DFT results

We ran optB88-vdW on rev-vdW-DF2 geometries on an ordered monolayer of the amine C12H27N (R-NH2 → RNH2*, R = dodecyl) on pristine (-111) facet of monoclinic-phase ZrO<sub>2</sub> (4.51 molecules per square nanometre, with 2 in the computational cell) (remark: not checked against measurements) and found that its monolayer formation energy per molecule from the uncoated substrate and the vapor (negative values favorable) is -2.34 eV. When an ordered monolayer of the alkene C6H12 (Si-H* + R-CH=CH2 → Si-CH2CH2R*, R = butyl) on Si(111) with a full monolayer of atomic H in atop positions (3.13 molecules per square nanometre, with 2 in the computational cell) is calculated with r2SCAN+rVV10 on rev-vdW-DF2 geometries (remark: not checked against measurements), the monolayer formation energy per molecule from the uncoated substrate and the vapor (negative values favorable) is -1.71 eV. We ran rev-vdW-DF2 on an ordered monolayer of the thiol C12H10S (R-SH → RS* + H*, R = biphenyl-4-yl, H* on a surface anion) on bare monoclinic WO3(001) (1.84 molecules per nm², 1 per cell) (remark: not checked against measurements; protons moved, so the layer isn't quite the equation's product) and found that its monolayer formation energy per molecule from the uncoated substrate and the vapor (negative values favorable) is -1.29 eV and its ΔE<sub>rxn</sub> per unit area (vs uncoated surface + gas, negative if exothermic) is -2.4 eV/nm². We ran optB88-vdW on rev-vdW-DF2 geometries on an ordered monolayer of the thiol C6H5F9S (R-SH → RS* + H*, R = 1H,1H,2H,2H-perfluorohexyl, H* on a surface anion) on pristine (-111) facet of monoclinic-phase HfO<sub>2</sub> (2.29 molecules per square nanometre, with 1 in the computational cell) (remark: not checked against measurements) and found that its monolayer formation energy per molecule from the uncoated substrate and the vapor (negative values favorable) is -2.30 eV. When an ordered monolayer of the carboxylic acid C13H10O2 (R-COOH → RCOO* + ½ H2, R = biphenyl-4-yl) on clean TiN(100) surface (4.48 molecules per square nanometre, with 2 in the computational cell) is calculated with r2SCAN+rVV10 on rev-vdW-DF2 geometries (remark: not checked against measurements), the monolayer formation energy per molecule from the uncoated substrate and the vapor (negative values favorable) is -3.26 eV and the WF of the uncoated surface is 2.78 eV. When an ordered monolayer of the carboxylic acid C12H25NO2 (R-COOH → RCOO* + ½ H2, R = 11-aminoundecyl) on pristine Cu(111) (3.64 molecules per square nanometre, with 1 in the computational cell) is calculated with BEEF-vdW on rev-vdW-DF2 geometries (remark: not checked against measurements), the monolayer formation energy per molecule from the uncoated substrate and the vapor (negative values favorable) is -1.23 eV and the WF of the uncoated surface is 4.99 eV. We ran rev-vdW-DF2 on an ordered monolayer of the alkyne C6H10 (R-C≡CH → RCC* + ½ H2, R = butyl) on pristine Co(0001) (3.81 molecules per square nanometre, with 1 in the computational cell) (remark: not checked against measurements) and found that its monolayer formation energy per molecule from the uncoated substrate and the vapor (negative values favorable) is -2.32 eV, its ΔE<sub>rxn</sub> per unit area (vs uncoated surface + gas, negative if exothermic) is -8.8 eV/nm² and its WF of the uncoated surface is 5.23 eV. We ran optB88-vdW on rev-vdW-DF2 geometries on an ordered monolayer of the carboxylic acid C7H5F9O2 (R-COOH → RCOO* + H*, R = 1H,1H,2H,2H-perfluorohexyl, H* on a surface anion) on clean Cu<sub>2</sub>O(111) surface (2.15 molecules per square nanometre, with 2 in the computational cell) (remark: not checked against measurements; a non-stoichiometric surface may be more stable; protons moved, so the layer isn't quite the equation's product; includes a rearrangement of the surface) and found that its monolayer formation energy per molecule from the uncoated substrate and the vapor (negative values favorable) is -2.27 eV.